DFT results

Crystal; Case; Functional; Remark; Outward kinetic energy left to the H2O once it has escaped (estimated after a recoil of 0.7655 eV) [eV]
9.7 nm⁻² geminal-silanol α-quartz SiO2(0001) modified by 1.4 nm⁻² HF; recoil ejection of H2O from the surface, outward-normal kick to the whole H2O, not covalently bound to the surface, H topmost, 1.44 nm² surface cell at 0 K; r²SCAN molecular dynamics; "not checked against measurements; may be off, as the trajectory didn't conserve energy well"; 0.02